Simulation summary

HSE06+D3(BJ) run on Bi2Te3-type In2Te3 (R-3m), Al substituting for In, 1 in 14 finished: density of states N(E) averaged over approximately EF ± 0.4 eV = 0.192 states/eV per atom
HSEsol run on (1 0 0)-oriented CaZn₃Al surface (I4mm, no. 107), 8.3 Å film finished: work function = 3.82 eV
OFR2 run on CaIr4Si2 (P42/mnm) finished: density of states N(E) averaged over approximately EF ± 0.4 eV = 0.627 states/eV per atom
BEEF-vdW run on BaAuIn2Ge (I4mm), neutral In vacancy, 25-atom cell finished: density of states N(E) averaged over approximately EF ± 0.4 eV = 0.358 states/eV per atom
TM run on PtSeTe (P3̄m1, no. 164), neutral platinum vacancy defect (next to 3 Se and 3 Te), 36-atom cell, from the pure elements (remark: doubtful: it includes the strain energy of another functional's geometry) finished: defect formation enthalpy ΔHf = 1.88 eV
r2SCAN meta-GGA run on Pb3S2Se (P21/m) finished: heat of formation = -0.68 eV atom⁻¹
r2SCAN meta-GGA run on LaScCo₂GeSi (Imm2, no. 44) finished: heat of formation = -0.61 eV atom⁻¹
r2SCAN+D3(BJ) run on ordered Ni₅AsTe₀.₅Se₁.₅ (Amm2, no. 38) finished: density of states N(E) averaged over approximately EF ± 0.4 eV = 0.700 states/eV per atom, mixing energy relative to Ni₅AsTe₂ and Ni₅AsSe₂ in the I4/mmm structure = 0.187 meV/atom
r2SCAN meta-GGA run on SC16 GaAs (Pa-3), Ge substituting for As, 1 in 16 finished: lattice parameter a = 6.955 angstrom, avg. dopant–NN distance (4 neighbors) = 2.463 angstrom, volumetric strain based on volume per atom = -0.315 %
GGA-PBEsol run on Zr₂TiGa₂ (P4/mbm, no. 127) finished: density of states N(E) averaged over approximately EF ± 0.2 eV = 1.094 states/eV per atom, spin polarization near EF = 1.41 %, G_VRH = 77.93 GPa, Young's modulus (Voigt–Reuss–Hill average) = 193.1 GPa, single-crystal elastic constant C11 = 216.7 GPa, single-crystal elastic constant C12 = 71.52 GPa
WC run on Ag₃AuAl₂ (Amm2, no. 38) finished: calculated VBM–CBM gap = 0.00 eV
GGA-PBEsol run on (1 0 0)-oriented VFePt₂ surface (Pmmn, no. 59), 8.6 Å film (remark: doubtful) finished: average nearest-neighbour interatomic distance = 2.547 angstrom, distance between the top and bottom atomic planes of the slab = 6.464 angstrom, separation of the closest pair of atoms = 2.503 angstrom
r2SCAN meta-GGA run on AgCu3 (P4/mmm), (110) surface, 9.5 Å film finished: work function = 4.44 eV
r2SCAN meta-GGA run on FeCoPt6Ni6 (Cm) finished: heat of formation = -0.06 eV atom⁻¹
HSE06 hybrid DFT run on Na₂CdBr₄ (Cmmm, no. 65), neutral bromine vacancy defect (4-fold site), 28-atom cell finished: calculated maximum bandgap in the neighbourhood of the Fermi energy = 3.349 eV, calculated energy of the lowest unoccupied state relative to the highest occupied state = 0.000 eV
GGA-PBEsol run on MgAg2GeO4 (I-4) finished: heat of formation = -1.34 eV atom⁻¹